1. Al2O3-covered 4H-SiC(0001), O atom (bonded to 4 Al at 1.77 to 2.14 Å; 2.0 Å from the defect's centre; 2.6 Å into the amorphous Al2O3 from the interface at the C face (000-1) of 4H-SiC) at an O vacancy (charge 0; 2.1 Å into the amorphous Al2O3 from the interface at the C face (000-1) of 4H-SiC) in a stack: hybrid DFT (HSE06) (remark: one small model of the interface) intrinsic-atomic-orbital (IAO) charge of O (ground state) -0.87 e
2. bare Mo(110), band of the bend of CH bonded to two C and two Mo (mixed with the bend of CH bonded to two C and Mo; the 4th highest in wavenumber of 5 such; 2 modes per cell) at the reacting site after the step C5H5* → C5H4* + H* (earlier: Cp is adsorbed alone), 1.1 nm² cell: r2SCAN+rVV10 (remark: such values missed their lab check in r2SCAN+rVV10; the product may have lower forms) harmonic wavenumber (intensity-weighted mean) 901 cm-1
3. interstitial Si near the interface of Si4O5N2 on Si(001), 1.6 Å into Si, measured from interface 1, 5 Si bonds (q = +2), 4 Si bonds (q = -1): hybrid DFT (HSE06) (remark: one site in one model; the defect moves or rebonds away from this site; its depth differs with its charge; this method missed its lab check) transition level above valence band of Si (+2/+1) 0.05 eV, transition level below conduction band of Si (+2/+1) 1.08 eV, transition level above valence band of amorphous Si4O5N2 (+2/+1) 2.55 eV, transition level below conduction band of amorphous Si4O5N2 (+2/+1) 3.45 eV
4. Si transport along the coincidence interface of Cu(111) with TaN(0001) of WC type, N-terminated, periodic interface cell with 4:3 surface cells, 30° between the lattices, TaN strain -0.6% × -0.6%: DFT (PBEsol) (remark: the same calculation in r2SCAN missed its lab check; an idealized interface) activation energy including any defect formation (along [-101]) 1.33 eV, activation energy including any defect formation (along [1-21]) 1.33 eV, activation energy in the easiest direction minus the bulk's -0.54 eV, activation energy in the easiest direction minus the bulk's, plus the segregation energy -1.06 eV